First-principles data

| compound | case | method | remark | result |
|---|---|---|---|---|
| aminated monoclinic HfO2(001), with 3.8 bridging NH2 and 3.8 bridging OH per nm², then modified (added HCl: 1.9 per nm²) | recoil ejection of Cl from the surface, kick along the outward normal to the Cl atom, which has 2 Cl-Hf bonds to the surface and lies 0.96 Å below the highest atom, 1.06 nm² cell at 0 K | r²SCAN+rVV10 on r²SCAN geometries | not checked against measurements | E_removal (neutral Cl to infinite separation, unrelaxed) 5.68 eV |
| Cl/Al(110) at a coverage of 4.4 atoms/nm² | recoil ejection of AlCl from the surface, kick along the outward normal to the group fragment of 1 Al and 1 Cl as a whole with ligands that it shared with its neighbours, which has 7 Al-Al, 1 Al-Cl and 1 Cl-Al bonds to the surface and whose Al lies 2.12 Å below the highest atom, 0.90 nm² cell at 0 K | PBEsol on r²SCAN geometries | the same calculation in r2SCAN missed its lab check on differences between elements' cohesive energies | frozen-atom removal energy (to take neutral fragment of 1 Al and 1 Cl far away with every atom frozen) 3.03 eV |